r²SCAN run on Ba2CaB2Se2S4 (#2) finished: electron effective mass = 0.81 m_e
HISS run on Al2NP (#26) finished: electron effective mass = 0.27 m_e
r2SCAN+rVV10 run on HfZrS2Se2 (C2/m) finished: electron effective mass = 0.60 m_e
DFT-LDA run on Te2AsPS (#12) finished: electron effective mass = 0.09 m_e
vdW-DF run on In2Al3P2As3 (#5) finished: electron effective mass = 0.12 m_e
GGA-PBEsol run on MgZn2S2Se (#44) finished: electron effective mass = 0.17 m_e
GGA-PBEsol run on Ba8Sb3AsH4 (I4mm) finished: electron effective mass = 0.19 m_e
GGA-PBEsol run on SrPtO3 (#63) finished: electron effective mass = 1.24 m_e
GGA-PBEsol run on In3GaV4O16 (#5) finished: electron effective mass = 2.24 m_e
rev-vdW-DF2 run on Zr4S3OH4Br4 (#160) finished: electron effective mass = 1.56 m_e
GGA-PBEsol run on Al2GeS (#122) finished: electron effective mass = 0.31 m_e
r²SCAN run on CuAgAl2STe3 (#1) finished: electron effective mass = 0.18 m_e
SCAN+rVV10 run on Cs6P2Se5S (#8) finished: electron effective mass = 0.69 m_e
HSE06+D3 run on As2S2Se (#14), freestanding sheet, 1 layer finished: electron effective mass = 0.67 m_e
r²SCAN run on SnC5Si2 (#82) finished: electron effective mass = 0.55 m_e
HSE run on Sr2Pb4I11Br (#6) finished: electron effective mass = 0.38 m_e